First-principles data

tetragonal GaCd2AgO4 (No. 121) was studied in r2SCAN, where its lattice constant a equals 5.182 Å and its lattice constant c equals 8.828 Å.
Within r²SCAN+D3(BJ), Zn_Se (site 2 of 2) in γ-InSe (1 in 14) is found to have a lattice constant a of 3.997 Å, a lattice constant c of 24.81 Å, a mean distance from the doped site to its 3 nearest neighbours of 2.798 Å and a change in volume per atom of -3.513 %.
Within r2SCAN, vanadium at the In position in beta-W-type InNb3 (12.5% V) is found to have a lattice constant a of 5.288 Å, a mean distance from the doped site to its 12 nearest neighbours of 2.884 Å and a change in volume per atom of -1.190 %.
Within r2SCAN, Na_Mg in tetragonal VMgO2 (No. 141) (1 in 8) is found to have a lattice constant a of 6.020 Å, a lattice constant c of 8.499 Å, a mean distance from the doped site to its 6 nearest neighbours of 2.199 Å and a change in volume per atom of 0.265 %.
Within r2SCAN, Sb_Te (site 2 of 2) in orthorhombic Cd4STe3 (No. 25) (1 in 12) is found to have a lattice constant a of 4.487 Å, a lattice constant b of 9.005 Å, a lattice constant c of 6.419 Å, a mean distance from the doped site to its 4 nearest neighbours of 2.756 Å and a change in volume per atom of -0.233 %.
Br substituting for Se (next to 3 As) in Sn2As2Se5 (P-3m1) (1 in 20) was studied in r²SCAN+rVV10, where its lattice constant a equals 3.974 Å and its mean distance from the doped site to its 3 nearest neighbours equals 2.972 Å.
Within r2SCAN, tetragonal In8Sr (No. 139) is found to have a lattice constant a of 9.901 Å, a lattice constant c of 5.057 Å, a density of 6.741 g/cm³, a mean distance to the nearest neighbour of 3.149 Å and a shortest distance between two atoms of 3.039 Å.
Within PBEsol, F substituting for N in Co3N (P6322) (1 in 6) is found to have a lattice constant a of 4.574 Å, a lattice constant c of 4.233 Å, a mean distance from the doped site to its 6 nearest neighbours of 2.093 Å and a change in volume per atom of 3.959 %.
Ge_Al in tetragonal AlLiSe2 (No. 122) (25% Ge) was studied in r2SCAN, where its lattice constant a equals 5.873 Å, its lattice constant c equals 10.95 Å, its mean distance from the doped site to its 4 nearest neighbours equals 2.541 Å and its change in volume per atom equals 2.023 %.
Within r2SCAN, As_Ge (next to 1 Ge, 3 Rh and 5 Y) in triclinic RhY3Ge3 (No. 2) (1 in 12) is found to have a lattice constant a of 4.248 Å, a lattice constant b of 5.772 Å, a lattice constant c of 13.19 Å, a mean distance from the doped site to its 9 nearest neighbours of 2.828 Å and a change in volume per atom of -0.191 %.
Within r2SCAN, Se_Mg (3-fold site) in hexagonal Mg3BN3 (1 in 24) is found to have a lattice constant a of 3.533 Å, a lattice constant c of 16.18 Å, a mean distance from the doped site to its 3 nearest neighbours of 2.134 Å and a change in volume per atom of 0.975 %.
Within r2SCAN, rhombohedral Zn5Cd2S5Te2 (No. 160) is found to have a lattice constant a of 4.058 Å and a lattice constant c of 69.81 Å.
Er substituting for In (6-fold site) in In3Se4 (R-3m) (1 in 12) was studied in rVV10, where its lattice constant a equals 4.110 Å, its lattice constant c equals 38.36 Å, its mean distance from the doped site to its 6 nearest neighbours equals 2.922 Å and its change in volume per atom equals 1.045 %.
Vanadium at the Ge position in thortveitite-type Sc2Ge2O7 (No. 12) (25% V) was studied in HSE06, where its lattice constant a equals 6.479 Å, its lattice constant b equals 8.743 Å, its lattice constant c equals 4.970 Å, its mean distance from the doped site to its 4 nearest neighbours equals 1.789 Å and its change in volume per atom equals 0.416 %.
Nb substituting for Hf in ScHfTe4 (P2/m) (1 in 4) was studied in r²SCAN+D3(BJ), where its lattice constant a equals 6.625 Å, its lattice constant b equals 3.941 Å, its lattice constant c equals 6.874 Å, its mean distance from the doped site to its 6 nearest neighbours equals 2.811 Å and its change in volume per atom equals -1.335 %.
orthorhombic Mo8TaTi3 (No. 71) was studied in r2SCAN, where its lattice constant a equals 4.445 Å, its lattice constant b equals 8.904 Å, its lattice constant c equals 9.612 Å, its density equals 9.534 g/cm³, its mean distance to the nearest neighbour equals 2.701 Å and its shortest distance between two atoms equals 2.664 Å.
Within HSE06, Zn substituting for B (next to 1 F and 3 O) in BiB2O4F (P32) (1 in 6) is found to have a lattice constant a of 6.840 Å, a lattice constant c of 6.734 Å, a mean distance from the doped site to its 4 nearest neighbours of 1.929 Å and a change in volume per atom of 6.635 %.
Within r²SCAN+D3(BJ), rhombohedral NbSeTe (No. 160) is found to have a lattice constant a of 3.573 Å, a lattice constant c of 19.89 Å, a density of 6.787 g/cm³, a mean distance to the nearest neighbour of 2.663 Å and a mean spacing of the layers of 6.629 Å.
Zn_Si in wadsleyite (Mg2SiO4) (No. 74) (1 in 4) was studied in r2SCAN, where its lattice constant a equals 5.743 Å, its lattice constant b equals 11.60 Å, its lattice constant c equals 8.292 Å, its mean distance from the doped site to its 4 nearest neighbours equals 1.913 Å and its change in volume per atom equals 3.163 %.
rhombohedral In7Mg2Ba3 (No. 166) was studied in r2SCAN, where its lattice constant a equals 6.456 Å, its lattice constant c equals 29.44 Å, its density equals 5.927 g/cm³, its mean distance to the nearest neighbour equals 3.186 Å and its shortest distance between two atoms equals 2.995 Å.
Pb_Nb in monoclinic Mo8Nb2Hf (No. 12) (16.7% Pb) was studied in r2SCAN, where its lattice constant a equals 16.42 Å, its lattice constant b equals 3.203 Å, its lattice constant c equals 7.180 Å, its mean distance from the doped site to its 14 nearest neighbours equals 2.997 Å and its change in volume per atom equals 0.917 %.
Pb_In in cubic InNi4U (No. 216) (1 in 4) was studied in PBEsol, where its lattice constant a equals 6.946 Å, its mean distance from the doped site to its 16 nearest neighbours equals 2.937 Å and its change in volume per atom equals 1.039 %.
Bi_Sb (site 1 of 3) in orthorhombic LiSb3O4Cl2 (No. 38) (1 in 9) was studied in r2SCAN, where its lattice constant a equals 5.328 Å, its lattice constant b equals 5.322 Å, its lattice constant c equals 11.86 Å, its mean distance from the doped site to its 4 nearest neighbours equals 2.341 Å and its change in volume per atom equals 1.693 %.
Fe substituting for Co (next to 10 Co and 2 Cu) in Co5Cu (Pmn21) (5% Fe) was studied in PBEsol, where its lattice constant a equals 2.467 Å, its lattice constant b equals 12.02 Å, its lattice constant c equals 4.277 Å, its mean distance from the doped site to its 12 nearest neighbours equals 2.470 Å and its change in volume per atom equals 0.318 %.